First-principles data

Task: estimate the r2SCAN+rVV10 result for the (100) surface of Mg3HgTe4 (P-43m) (ending in half a plane of Mg over 2 Te, from the bulk band edges).
Answer: ionization potential (IP) 6.52 eV

Q: What does r2SCAN give for the (001) surface plane of AgMg2InS4 (I-42m, No. 121) (top layer half a layer of AgIn, then 2 S, from the bulk band edges)?
A: The E_vac − E_CBM is 4.82 eV.